Simulation summary

Pt₅TlSi (P4/mmm, No. 123) (cell and coordinates from the r²SCAN meta-GGA) was studied in PBEsol + Boltzmann transport with a constant mean free path (remark: the same calculation in r2SCAN missed its lab check), where its ordinary Hall coefficient R0 at 295 K in a weak field parallel to a (negative for electron-like carriers) equals 6.57 ×10⁻¹⁰ m³/C, its low-field ordinary Hall coeff. (295 K, B ∥ c, n-type negative) equals 2.53 ×10⁻¹⁰ m³/C and its ordinary ⟨RH⟩ (295 K, B → 0, orientation average) equals 5.22 ×10⁻¹⁰ m³/C.
Within PBEsol + Boltzmann transport with a constant relaxation time, ZrRe2 (P63/mmc) (r2SCAN structure) (remark: the same calculation in r2SCAN missed its lab check on Hall coefficients for a constant mean free path) is found to have an ordinary Hall coefficient R0 at 295 K in a weak field parallel to a (negative for electron-like carriers) of -1.19 ×10⁻¹⁰ m³/C, a low-field ordinary Hall coeff. (295 K, B ∥ c, n-type negative) of 3.63 ×10⁻¹⁰ m³/C and an ordinary ⟨RH⟩ (295 K, B → 0, orientation average) of 0.420 ×10⁻¹⁰ m³/C.
Within r2SCAN+SOC + Boltzmann transport with a constant mean free path, YAg₂In (Fm3̄m, No. 225) (cell and coordinates from the r²SCAN meta-GGA) (remark: the same calculation in r2SCAN missed its lab check; the mean Hall coefficient's sign depends on the scattering that is assumed) is found to have a 295 K ordinary Hall coeff. (low field, − for electrons, + for holes) of 0.407 ×10⁻¹⁰ m³/C.
1T-Nb₂CS₂ (cell and coordinates from the r²SCAN meta-GGA) was studied in r2SCAN + Boltzmann transport with a constant relaxation time (remark: this method missed its lab check on Hall coefficients for a constant mean free path; without dispersion, so weakly bound layers or chains may lie too far apart; so anisotropic that a polycrystal's value can lie far from the mean; numerically unsure, as it hardly conducts in one direction), where its ordinary Hall coefficient R0 at 295 K in a weak field parallel to a (negative for electron-like carriers) equals -0.448 ×10⁻¹⁰ m³/C, its low-field ordinary Hall coeff. (295 K, B ∥ c, n-type negative) equals -2.71 ×10⁻¹⁰ m³/C and its ordinary ⟨RH⟩ (295 K, B → 0, orientation average) equals -1.20 ×10⁻¹⁰ m³/C.
Within r2SCAN+SOC + Boltzmann transport with a constant relaxation time, C14 MoBe₂ (P6₃/mmc, No. 194) (cell and coordinates from the r²SCAN meta-GGA) (remark: the same calculation in r2SCAN missed its lab check on Hall coefficients for a constant mean free path; the mean Hall coefficient's sign depends on the scattering that is assumed) is found to have an ordinary Hall coefficient R0 at 295 K in a weak field parallel to a (negative for electron-like carriers) of -3.04 ×10⁻¹⁰ m³/C, a low-field ordinary Hall coeff. (295 K, B ∥ c, n-type negative) of 2.43 ×10⁻¹⁰ m³/C and an ordinary ⟨RH⟩ (295 K, B → 0, orientation average) of -1.22 ×10⁻¹⁰ m³/C.
CrB-type HfAl (Cmcm) (r2SCAN structure, axes a < c < b) was studied in r2SCAN+SOC + Boltzmann transport with a constant relaxation time (remark: the same calculation in r2SCAN missed its lab check on Hall coefficients for a constant mean free path; so anisotropic that a polycrystal's value can lie far from the mean), where its ordinary Hall coefficient R0 at 295 K in a weak field parallel to a (negative for electron-like carriers) equals 10.4 ×10⁻¹⁰ m³/C, its 295 K ordinary Hall coeff. (low field, B along b, − for electrons, + for holes) equals 0.874 ×10⁻¹⁰ m³/C, its low-field ordinary Hall coeff. (295 K, B ∥ c, n-type negative) equals 0.957 ×10⁻¹⁰ m³/C and its ordinary ⟨RH⟩ (295 K, B → 0, orientation average) equals 4.07 ×10⁻¹⁰ m³/C.
Within LAK + Boltzmann transport with a constant mean free path, LiRhIn₂ (Fm3̄m, No. 225) (cell and coordinates from the r²SCAN meta-GGA) (remark: the same calculation in r2SCAN missed its lab check) is found to have a 295 K ordinary Hall coeff. (low field, − for electrons, + for holes) of 0.800 ×10⁻¹⁰ m³/C.
Nb₃Ru₅B₂ (P4/mbm, No. 127) (cell and coordinates from the r²SCAN meta-GGA) was studied in r2SCAN + Boltzmann transport with a constant relaxation time (remark: this method missed its lab check on Hall coefficients for a constant mean free path; so anisotropic that a polycrystal's value can lie far from the mean), where its ordinary Hall coefficient R0 at 295 K in a weak field parallel to a (negative for electron-like carriers) equals 0.155 ×10⁻¹⁰ m³/C, its low-field ordinary Hall coeff. (295 K, B ∥ c, n-type negative) equals 51.9 ×10⁻¹⁰ m³/C and its ordinary ⟨RH⟩ (295 K, B → 0, orientation average) equals 17.4 ×10⁻¹⁰ m³/C.
luberoite (Pt₅Se₄) (geometry optimized at the r²SCAN level, axis convention b < a < c) was studied in HSE06 + Boltzmann transport with a constant relaxation time (remark: the same calculation in r2SCAN missed its lab check on Hall coefficients for a constant mean free path), where its ordinary ⟨RH⟩ (295 K, B → 0, orientation average) equals 0.394 ×10⁻¹⁰ m³/C.
Y₂Cu₂In (P4/mbm, No. 127) (cell and coordinates from the r²SCAN meta-GGA) was studied in r2SCAN + Boltzmann transport with a constant mean free path (remark: this method missed its lab check), where its ordinary Hall coefficient R0 at 295 K in a weak field parallel to a (negative for electron-like carriers) equals 0.887 ×10⁻¹⁰ m³/C, its low-field ordinary Hall coeff. (295 K, B ∥ c, n-type negative) equals 2.05 ×10⁻¹⁰ m³/C and its ordinary ⟨RH⟩ (295 K, B → 0, orientation average) equals 1.27 ×10⁻¹⁰ m³/C.
La2Te5 (Cmcm) (r2SCAN structure, axes a < c < b) was studied in LAK + Boltzmann transport with a constant mean free path (remark: the same calculation in r2SCAN missed its lab check; without dispersion, so weakly bound layers or chains may lie too far apart; the mean Hall coefficient's sign depends on the scattering that is assumed; may not be converged; so anisotropic that a polycrystal's value can lie far from the mean; numerically unsure, as it hardly conducts in one direction), where its ordinary Hall coefficient R0 at 295 K in a weak field parallel to a (negative for electron-like carriers) equals 28.6 ×10⁻¹⁰ m³/C, its 295 K ordinary Hall coeff. (low field, B along b, − for electrons, + for holes) equals 0.121 ×10⁻¹⁰ m³/C, its low-field ordinary Hall coeff. (295 K, B ∥ c, n-type negative) equals -8.52 ×10⁻¹⁰ m³/C and its ordinary ⟨RH⟩ (295 K, B → 0, orientation average) equals 6.72 ×10⁻¹⁰ m³/C.
CuBe (Pm-3m) was studied in RPBE + Boltzmann transport with electron-phonon scattering (remark: the same calculation in r2SCAN missed its lab check on Hall coefficients for a constant mean free path), where its 295 K ordinary Hall coeff. (low field, − for electrons, + for holes) equals 0.325 ×10⁻¹⁰ m³/C and its lattice-scattering-limited Hall mobility at 295 K equals 7.4 cm2/V·s.
LaPd₂Ge₂ (I4/mmm, No. 139) (cell and coordinates from the r²SCAN meta-GGA) was studied in HSE06 + Boltzmann transport with a constant relaxation time (remark: the same calculation in r2SCAN missed its lab check on Hall coefficients for a constant mean free path), where its ordinary Hall coefficient R0 at 295 K in a weak field parallel to a (negative for electron-like carriers) equals 1.98 ×10⁻¹⁰ m³/C, its low-field ordinary Hall coeff. (295 K, B ∥ c, n-type negative) equals -1.78 ×10⁻¹⁰ m³/C and its ordinary ⟨RH⟩ (295 K, B → 0, orientation average) equals 0.724 ×10⁻¹⁰ m³/C.
Hg3Tl (Pm-3m) (r2SCAN structure) was studied in HSE06 + Boltzmann transport with a constant relaxation time (remark: the same calculation in r2SCAN missed its lab check on Hall coefficients for a constant mean free path), where its 295 K ordinary Hall coeff. (low field, − for electrons, + for holes) equals -4.34 ×10⁻¹⁰ m³/C.
Within r2SCAN+SOC + Boltzmann transport with a constant relaxation time, CaCdGe (P6̄2m, No. 189) (cell and coordinates from the r²SCAN meta-GGA) (remark: the same calculation in r2SCAN missed its lab check on Hall coefficients for a constant mean free path; its Fermi surface is small, so slight doping could change this greatly; a component's sign depends on the scattering that is assumed) is found to have an ordinary Hall coefficient R0 at 295 K in a weak field parallel to a (negative for electron-like carriers) of -68.9 ×10⁻¹⁰ m³/C, a low-field ordinary Hall coeff. (295 K, B ∥ c, n-type negative) of -83.1 ×10⁻¹⁰ m³/C and an ordinary ⟨RH⟩ (295 K, B → 0, orientation average) of -73.6 ×10⁻¹⁰ m³/C.
Ti₃Rh₂In₃ (P6̄2m, No. 189) (cell and coordinates from the r²SCAN meta-GGA) was studied in PBEsol + Boltzmann transport with a constant relaxation time (remark: the same calculation in r2SCAN missed its lab check on Hall coefficients for a constant mean free path; a component's sign depends on the scattering that is assumed; so anisotropic that a polycrystal's value can lie far from the mean), where its ordinary Hall coefficient R0 at 295 K in a weak field parallel to a (negative for electron-like carriers) equals 1.25 ×10⁻¹⁰ m³/C, its low-field ordinary Hall coeff. (295 K, B ∥ c, n-type negative) equals -10.8 ×10⁻¹⁰ m³/C and its ordinary ⟨RH⟩ (295 K, B → 0, orientation average) equals -2.78 ×10⁻¹⁰ m³/C.